Simulation summary

When V(Hg)^{0} in cinnabar-type HgSe (24-atom simulation cell, Se-rich chemical potentials) is calculated with PET-OMAD-S (machine-learned potential), the formation enthalpy is 1.44 eV.
We ran rev-vdW-DF2 on PtNi2Al3 (100) (space group Cmmm, orthorhombic) (film 6.2 angstroms in thickness) and found that its DOS near EF (about ±0.2 eV) is 0.463 states/eV per atom.
We ran HSE03 on ordered GeS0.5Te0.5 (space group Cm, monoclinic) and found that its calculated lowest direct band-gap energy E_dir is 0.930 eV.
We ran PBE on GeSc2Te4 (100) (space group I-4m2, tetragonal) (film 14.6 angstroms in thickness) (remark: doubtful: it includes the strain energy of another functional's geometry) and found that its surface energy is 0.22 J/m2.
When ScInAlN3 (11-20) (space group P3m1, trigonal) (film 9.4 angstroms in thickness) is calculated with PBEsol, the calculated lowest direct band-gap energy E_dir is 0.397 eV.
When In2Ga2AlAs5 (space group R3m) is calculated with r2SCAN+D3(BJ)-ATM, the calculated largest eigenvalue gap in the neighborhood of the Fermi level is 0.240 eV and the calculated energy gap between occupied and unoccupied states is 0.240 eV.
When the (11-20) surface of B2NP (space group P3m1) (8.7 Å film) is calculated with WC (remark: doubtful: it includes the strain energy of another functional's geometry), the surface energy is 0.04 J/m2.
We ran HSE06+D3(BJ) on a 2D sheet of Bi3SbTe6 (space group Cm, monoclinic) (1L nanosheet) and found that its calculated VBM–CBM gap is 1.34 eV.
We ran LDA on the (010) surface of Pb4SnS5 (space group Immm) (5.8 Å film) and found that its E_vac − E_CBM is 3.16 eV.
We ran PBE on Co substituting for Ni in L12 Ni3Fe (space group Pm-3m) (1 in 24) and found that its DOS near EF (about ±0.4 eV) is 0.862 states/eV per atom, its spin polarization near EF is -58.73 %, its total magnetization of the cell is 38.87 Bohr magnetons and its largest local magnetic moment (spin contribution) is 2.889 Bohr magnetons.
We ran PBEsol on VNbS4 (010) (space group Cmmm, orthorhombic) (film 8.3 angstroms in thickness) and found that its DOS near EF (about ±0.2 eV) is 0.689 states/eV per atom.
We ran PET-OMat-S (machine-learned potential) on ordered NiGe0.5Si0.5 (space group Pmc2_1, orthorhombic) and found that its enthalpy of formation is -0.36 eV per atom.
We ran optB88-vdW on Y4Sb2S3 (space group P-6m2, hexagonal) (remark: doubtful: differences from other cells or methods may come from unequal k-meshes, smearings or other settings) and found that its G_Hill is 31.62 GPa, its VRH Young's modulus is 81.37 GPa, its elastic stiffness c11 is 101.0 GPa, its elastic stiffness c12 is 52.11 GPa, its elastic stiffness c13 is 37.39 GPa and its elastic stiffness c33 is 116.5 GPa.
We ran HSE06@PBE on the (100) surface of Cs2InAlBr4Cl2 (space group I4/mmm) (7.9 Å film) (remark: doubtful: the cells may differ in a second way, such as a distortion that only some of them made, so their differences needn't come from the stated change) and found that its calculated VBM–CBM gap is 4.16 eV.
We ran r2SCAN on SrMn2P2 (space group P-3m1, trigonal) and found that its magnetic moment per atom is 1.01 μB per atom.
Experimentally, Bi2S3 (Pnma) has a smallest direct gap of 1.7 eV (electrodeposited film). When a sheet of Bi2S3 (space group R-3m) (2 layers) is calculated with HSE06@PBE, the calculated lowest direct band-gap energy E_dir is 1.267 eV.
When a neutral N vacancy in AlN (space group R-3m) (under +0.8% of biaxial strain in the (111) plane, 32-atom cell) is calculated with PBEsol, the average displacement of first-nearest-neighbor atoms away from the defect site is 0.000 Å and the greatest distance moved by any host atom is 0.024 Å.
When wurtzite Si0.5Ge0.5 (space group P6_3mc, hexagonal) is calculated with PBE, the volume is 22.1 Å3/atom.
We ran PBEsol on Co(Cu) in AuCuSb2 (space group P-3m1, trigonal) (1 in every 9 substituted) (remark: doubtful: the average over energy may be far from the value at the Fermi level itself, and can even change the other way) and found that its DOS near EF (about ±0.4 eV) is 0.398 states/eV per atom.
We ran r2SCAN on HfMoN2 (space group P-6m2, hexagonal) (remark: doubtful: it includes the strain energy of another functional's geometry) and found that its enthalpy of formation is -1.10 eV per atom.
We ran PBEsol on Ga(i)^{0} in InGa2As3 (space group P1, triclinic) (vs. pure elements, 24 atoms/cell) (remark: doubtful) and found that its formation enthalpy is 2.13 eV.
When Bi3Se4 (space group R-3m, rhombohedral) is calculated with revTPSS (remark: doubtful), the DOS near EF (about ±0.4 eV) is 0.340 states/eV per atom.
When ordered MoSi0.5Ge0.5 (100) (space group P2_1, monoclinic) (film 14.8 angstroms in thickness) is calculated with r2SCAN, the work function Φ is 4.35 eV.
We ran PBEsol on PbSn4Se5 (space group I4/mmm, tetragonal) and found that its volume is 26.7 Å3/atom.